First-principles data

Compound, Space group, Method, Result
AlTe, "P6_3/mmc, #194", Boltzmann equation in r2SCAN+rVV10, ratio of maximum to minimum directional lattice thermal conductivity at room temperature from the Boltzmann transport equation with the r2SCAN functional 13.74; r2SCAN BTE phonon thermal conductivity κ_ph in the direction of poorest heat conduction at room temperature 1.77 W/(m·K); mean relative phonon linewidth at room temperature (dispersion-corrected r2SCAN) 0.5 %; BTE-calculated mean phonon thermal conductivity κ_ph at room temperature using the r²SCAN functional 16.78 W/(m·K)
Mg2ZnTe3, "Cc, #9", Boltzmann equation in r2SCAN, ratio of maximum to minimum directional lattice thermal conductivity at room temperature from the Boltzmann transport equation with the r2SCAN functional 1.12; minimum over directions of the r2SCAN lattice thermal conductivity (LTC) at room temperature 10.2 W/(m·K); average phonon linewidth-to-frequency ratio at room temperature from the Boltzmann transport equation with r2SCAN 0.92 %; BTE-calculated mean phonon thermal conductivity κ_ph at room temperature using the r²SCAN functional 10.74 W/(m·K)